Computed values

[r²SCAN] α-BaZr(PO4)2 in C2/m: frequency of the most intense IR-active phonon = 948 cm⁻¹, infrared intensity IIR of the strongest IR-active phonon = 3008 km/mol, summed IR intensity ΣI_IR = 11642 km/mol, maximum polar-mode LO frequency ωLO = 1191 cm⁻¹